DFT results

formula & space group & case & functional & remark & a$_{iso}$(¹⁷O) [MHz] & anisotropic part b of the ¹⁷O hyperfine interaction (A∥ = a$_{iso}$ + 2b) [MHz] \\
\hline
HfO2 & Pca21 & C on O's site next to a vacancy of O, charge +3, spin 1/2, on the O site with 3 Hf at a mean 2.10 Å and the O site with 4 Hf at a mean 2.18 Å, about C1 symmetry, nucleus: O with 3 Hf at 2.03 to 2.14 Å, 2.66 Å from the atom with the most spin & r²SCAN on HSE06 geometries & the electron may be partly the host's own; in a test radical the isotropic part was over 25% off the all-electron value & -18.6 & -5.60 \\